Simulation summary

formula; case; method; remark; result
amorphous Si3N4 with 4.3 NH2 and 4.3 NH per nm²; "surface N atom (bonded to 2 H and Si, and to Si of the adsorbate; donating an H bond to N; 0.1 Å above the adsorbate-free surface's top heavy atom) beside intact adsorbed Si2Cl6, coverage 0.86 per nm²"; HSE06 ΔSCF on r2SCAN+rVV10 geometries; "its lab check passed, but had no case like this; one small patch, and a learned potential made the glass; the surface is metastable, as it has a lower form"; "core-level N 1s binding energy (from the vacuum level of the adsorbate-free surface, calibrated to one measured line) 404.21 eV; core-level N 1s binding-energy shift (relative to the substrate's own line) 3.13 eV"
hydroxylated (-111) face of monoclinic-phase HfO2 bearing 2.3 terminal and 2.3 bridging OH groups per square nanometer; N atom (bonded to 2 N, and to Hf of the surface) of intact adsorbed benzotriazole, coverage 0.76 × 10¹⁴ cm⁻²; PBEsol ΔSCF on r2SCAN+rVV10 geometries; its lab check passed, but had no case like this; core-level N 1s binding energy (from the vacuum level of the adsorbate-free surface, calibrated to one measured line) 406.09 eV
amorphous Al2O3 surface at a coverage of 7.2 F atoms per nm²; N atom (bonded to H and 2 C, and to Al of the surface) of intact adsorbed HNMe2, coverage 0.90 × 10¹⁴ cm⁻²; r2SCAN ΔSCF on r2SCAN+rVV10 geometries; "its lab check passed, but had no case like this; one small patch, and a learned potential made the glass; the surface is metastable, as it has a lower form"; core-level N 1s binding energy (from the vacuum level of the adsorbate-free surface, calibrated to one measured line) 407.23 eV
amorphous SiO2 with 4.1 OH per nm²; "N atom (in C2H8N, which has no bond to the surface; bonded to 2 H and 2 C; donating 2 H bonds to O) of reacted HNMe2 (turned into C2H8N (with H from the slab, with no bond to the surface)), coverage 0.69 per nm²"; PBEsol ΔSCF on r2SCAN+rVV10 geometries; "its lab check passed, but had no case like this; one small patch, and a learned potential made the glass; the surface is metastable, as it has a lower form; other products may be lower"; core-level N 1s binding energy (from the vacuum level of the adsorbate-free surface, calibrated to one measured line) 406.95 eV
bare Ru(0001); "N atom (bonded to 2 C and Zr, and to Ru of the surface; one of 3 alike) of intact adsorbed Zr(NMe2)4, coverage 0.99 per nm²"; PBEsol ΔSCF on r2SCAN+rVV10 geometries; its lab check passed, but had no case like this; core-level N 1s binding energy (from the Fermi level, calibrated to one measured line) 398.75 eV
clean AlN(10-10) surface; "surface N atom (bonded to 3 Al, and to Al of the adsorbate; level with the adsorbate-free surface's top heavy atom) beside intact adsorbed AlMe3, coverage 1.08 × 10¹⁴ cm⁻²"; r2SCAN ΔSCF on r2SCAN+rVV10 geometries; "its lab check passed, but had no case like this; at best metastable, as a reacted form is lower"; "core-level N 1s binding energy (from the vacuum level of the adsorbate-free surface, calibrated to one measured line) 400.99 eV; core-level N 1s binding-energy shift (relative to the substrate's own line) -0.12 eV; initial-state part of the N 1s shift (relative to the substrate's own line) -0.30 eV; final-state (screening) part of the N 1s shift (relative to the substrate's own line) 0.18 eV"
clean TiN(100) surface; "surface N atom (bonded to 5 Ti, and to Mo of the adsorbate; level with the adsorbate-free surface's top heavy atom) beside the adsorbed product of the step MoO2Cl2 → MoO2Cl* + Cl*, coverage 0.86 × 10¹⁴ cm⁻²"; RPBE ΔSCF on r2SCAN+rVV10 geometries; "its lab check passed, but had no case like this; the product may have lower forms"; "core-level N 1s binding energy (from the Fermi level, calibrated to one measured line) 397.49 eV; core-level N 1s binding-energy shift (relative to the substrate's own line) 0.27 eV"